Computed values

We ran RPBE//rev-vdW-DF2 on the reaction Ru(tmm)(CO)2* → Ru(tmm)(CO)* + CO* on Ru(10-15) (tmm: trimethylenemethane) (remark: this method puts whole depositions too far uphill) and found that its reaction energy at infinite separation of the adsorbed species is -0.42 eV.
We ran r²SCAN+rVV10//rev-vdW-DF2 on dissociation of adsorbed SiH into H* and Si* on Mo(110) at a Si precoverage of 14.3 nm⁻² (supercell area of 1.12 nm²) (remark: not checked against measurements; the surface itself rearranges; the layer rearranges into a higher form than its reference, and a lower one may exist) and found that its reaction energy at infinite separation of the adsorbed species is -0.30 eV.
We ran HSE06-D3(BJ)//r²SCAN+rVV10 on the reaction BH3(g) → BH2* + H* (dissociative adsorption) at the two atoms of one dimer (bare Si and bare Si) on otherwise H-terminated Si(001)-(2×1) (2.36 nm² supercell) (remark: not checked against measurements) and found that its energy of the product relative to the separated reactants is -2.26 eV.
We ran optB88-vdW//rev-vdW-DF2 on the surface reaction Al(CH3)2F_ads → Al(CH3)2_ads + F_ads on single-crystal W(110) (remark: this method puts whole depositions too far uphill; a bond is so stretched that an adsorbate may be little more than its pieces) and found that its reaction energy at infinite separation of the adsorbed species is 0.46 eV.
We ran optB88-vdW//rev-vdW-DF2 on the reaction Al(N(CH3)2)2(Cp)* → Al(N(CH3)2)2* + (Cp)* on Al-terminated γ-TiAl(110) (remark: this method puts whole depositions too far uphill) and found that its reaction energy at infinite separation of the adsorbed species is -0.24 eV.
We ran optB88-vdW//rev-vdW-DF2 on the elementary step Ti(NH2)F3* → TiF3* + NH2* on TiN(100) with mixed N/Ti termination (remark: this method puts whole depositions too far uphill) and found that its reaction energy at infinite separation of the adsorbed species is 1.77 eV.
We ran r²SCAN+rVV10//rev-vdW-DF2 on the reaction C2H2* → 2 CH* on Si-terminated C49-TiSi2(021) (axes a < c < b) (remark: not checked against measurements) and found that its reaction energy at infinite separation of the adsorbed species is -0.95 eV.
We ran r²SCAN+rVV10 on the reaction OH* + nPrCOOH → C4H7O2* + H2O (nPrCOOH = butanoic acid) on amorphous SiO2 with 4.1 OH per nm² (1.45 nm² cell) (remark: not checked against measurements; one patch of a glass that a learned potential made; the slab has a lower form) and found that its reaction energy from the separated reactants to the adsorbed products is -0.70 eV, its net reaction energy with reactants and products at infinite separation is -0.08 eV and its product desorption energy is 0.62 eV.
We ran r²SCAN+rVV10 on the reaction Si-O + HF → Si-F + H-O of one molecule with one Si-O bond in amorphous SiOₓ with x = 1.5 (modelled as Si44O66) (at one 1.65 Å bond picked for a low product, with the attacked Si bonded to 2 O and 2 Si, and the leaving O to 2 Si at an angle of 153° to the bond) (remark: this method missed its lab check on reaction energies; the glass is a bond-switching model) and found that its ΔE_r with respect to the isolated gas molecule and the empty glass host (exothermic if < 0) is -0.70 eV.
When the elementary step *SiClN(C(CH3)(NCH3))(CH3) → *SiN(C(CH3)(NCH3))(CH3) + *Cl over IrSi(011) (Si-terminated, cell with b < a < c) is calculated with optB88-vdW//rev-vdW-DF2 (remark: not checked against measurements), the reaction energy at infinite separation of the adsorbed species is 0.01 eV.
We ran r²SCAN+rVV10//rev-vdW-DF2 on the reaction Al(Me-amd)Cl2* → AlCl2* + Me-amd* on Al-terminated RuAl(100) (Me-amd: N,N'-dimethylacetamidinate) (remark: this method puts whole depositions too far uphill) and found that its reaction energy at infinite separation of the adsorbed species is 0.54 eV.
We ran HSE06-D3(BJ)//r²SCAN+rVV10 on the reaction Si-H* + AsH3 → Si-AsH2* + H2 on Si0.5Ge0.5(100)-(2×1) slab with one H adsorbed on each atom of the surface dimers (surface cell area 1.22 nm²) (remark: not checked against measurements; one random arrangement of the alloy) and found that its reaction energy from the separated reactants to the adsorbed products is -0.57 eV, its net reaction energy with reactants and products at infinite separation is -0.53 eV and its product desorption energy is 0.04 eV.
When the reaction TaBr5* + AlCl3* → AlBrCl3* + TaBr4* on Al-terminated Al3Ta(110) is calculated with rev-vdW-DF2 (remark: this method puts whole depositions too far uphill), the reaction energy at infinite separation of the adsorbed species is -0.95 eV.
We ran r²SCAN+rVV10 on the reaction Zn-O + H2O → Zn-OH + H-O of one molecule with one Zn-O bond in InGaZnO4 in the amorphous state (at one 2.06 Å bond picked as typical, with the attacked Zn bonded to 5 O, and the leaving O to 1 Ga, 1 Zn and 2 In at angles of 95°, 104° and 125° to the bond) (remark: this method missed its lab check on reaction energies; a learned potential made the glass; other bonds change too; the search is unsure in glasses with a metal; the molecule falls apart with no barrier; includes a lasting rearrangement of the glass) and found that its ΔE_r with respect to the isolated gas molecule and the empty glass host (exothermic if < 0) is 0.92 eV.
We ran RPBE//rev-vdW-DF2 on the reaction Co(EtCp)2* → Co(cyclo[C(CHCH3)CHCHCHCH])(EtCp)* + H* on Al/Co-terminated CoAl(110) (remark: this method puts whole depositions too far uphill) and found that its reaction energy at infinite separation of the adsorbed species is 0.36 eV.
We ran optB88-vdW//rev-vdW-DF2 on the formation of surface-bound C6H6 and H from adsorbed cyclo[CH2CHCHCHCHCH] on Ir(211) (remark: not checked against measurements) and found that its reaction energy at infinite separation of the adsorbed species is -0.40 eV.